DFT results

crystal & space group & case & method & result \\
\hline
RbNaLi$_2$Se$_4$ & No. 187 & (3,3) superlattice & PBEsol & formation energy -0.72 eV atom⁻¹ \\
Li$_6$O$_2$BrCl & No. 123 & (1,1) superlattice & GW (G0W0@PBE) & theoretical energy gap 6.74 eV \\